compound	space group	case	method	result
RhNb	P4/mmm, tetragonal	vanadium-on-Nb substitution, 1 of 16 replaced	r2SCAN	lattice constant a 2.845 Å; lattice constant c 3.833 Å; mean distance from the doped site to its 12 nearest neighbours 2.745 Å; change in volume per atom -0.804 %
CaAg5	F-43m	-	r2SCAN	lattice constant a 7.823 Å
La2ScPt4Al3	C222	-	PBEsol	lattice constant a 6.082 Å; lattice constant b 6.087 Å; lattice constant c 10.68 Å
TaNbWCo9	C2	-	r2SCAN	lattice constant a 5.070 Å; lattice constant b 15.22 Å; lattice constant c 3.586 Å
MnCsTe2	P-1, triclinic	-	r2SCAN	lattice constant a 3.964 Å; lattice constant b 7.373 Å; lattice constant c 10.64 Å
orthorhombic HfSrO3	Pnma, orthorhombic	Ti-on-Sr substitution (Ti(Sr)), 1 of 8 replaced	HSE06	lattice constant a 5.750 Å; lattice constant b 8.161 Å; lattice constant c 5.726 Å; mean distance from the doped site to its 8 nearest neighbours 2.649 Å; change in volume per atom -1.577 %
Rh2SrP2	P3221, trigonal	Fe-on-Rh substitution (Fe(Rh)) (site 2 of 2), 1 of 12 replaced	r2SCAN	lattice constant a 6.678 Å; lattice constant c 7.049 Å; mean distance from the doped site to its 4 nearest neighbours 2.175 Å; change in volume per atom -1.272 %
RuB	Immm	Fe substituting for Ru, 25% Fe	r2SCAN	lattice constant a 2.873 Å; lattice constant b 4.862 Å; lattice constant c 5.620 Å; mean distance from the doped site to its 6 nearest neighbours 2.132 Å; change in volume per atom -4.321 %
CoRh2ScC	P4/mmm, tetragonal	Ir-on-Rh substitution (Ir(Rh)), 1 of 12 replaced	r2SCAN	lattice constant a 4.094 Å; lattice constant c 3.760 Å; mean distance from the doped site to its 2 nearest neighbours 2.051 Å; change in volume per atom 0.180 %
Zr3Sb4	I4/mmm, tetragonal	Nb-on-Zr substitution (Nb(Zr)) (14-fold site), 1 of 15 replaced	r2SCAN	lattice constant a 3.841 Å; lattice constant c 22.36 Å; mean distance from the doped site to its 14 nearest neighbours 3.348 Å; change in volume per atom -1.098 %
ordered Hf0.5Ti1.5NbC3	C2/m, monoclinic	Cl-on-C substitution (Cl(C)) (site 2 of 2), 1 of 18 replaced	r2SCAN	lattice constant a 5.487 Å; lattice constant b 9.509 Å; lattice constant c 5.474 Å; mean distance from the doped site to its 6 nearest neighbours 2.456 Å; change in volume per atom 2.894 %
PtRh2Mg6	P-3m1, trigonal	-	r2SCAN	lattice constant a 4.512 Å; lattice constant c 8.504 Å